{"compound": "a-InGaZnO4 model prepared by cooling at 270 K/ps", "system": "O atom (bonded to 1 In, 1 Ga and 1 Zn; 3.10 Å from the defect) at an O vacancy (charge 0; the missing O was bonded to 1 In, 1 Ga and 2 Zn; nearest metals Zn at 1.8 Å, Ga at 1.9 Å, In at 2.0 Å, Zn at 2.5 Å and Zn at 3.7 Å)", "method": "r²SCAN", "remark": "such values missed their lab check; a learned potential made the glass; the sign means little, as η is near 1", "quadrupole coupling C_Q of ¹⁷O [MHz]": -4.04, "field-gradient asymmetry η": 0.93}
{"compound": "amorphous In-Zn mixed oxide with a molar In-to-Zn ratio of 1:1", "system": "O atom (bonded to 2 In and 1 Zn; to 3 In and 1 Zn without the defect; 2.55 Å from the defect) at an O vacancy (charge +2; the missing O was bonded to 3 In and 2 Zn; nearest metals In at 2.0 Å, In at 2.4 Å, Zn at 2.5 Å, Zn at 2.7 Å and In at 2.7 Å)", "method": "LAK on r²SCAN geometries", "remark": "such values missed their lab check; a learned potential made the glass", "quadrupole coupling C_Q of ¹⁷O [MHz]": 4.71}